Computed values

We ran SevenNet-l3i5 (machine-learned potential) on Hf4CF3 in Pm-3m and found that its formation enthalpy is -1.3 eV atom⁻¹.

We ran optB88-vdW+U on β-Mg2P2O7 in C2/m and found that its computed direct gap Eg,dir is 5.757 eV.

When Al4Se3S2 in #12 is calculated with HSE12s, the electronic density of states near the Fermi level (within about 0.2 eV) is 0.213 states/eV per atom.

When Ag2TiInO4 in #12 is calculated with MACE-MPA-0 (machine-learned potential) (remark: not the ground state), the B0 is 101 GPa.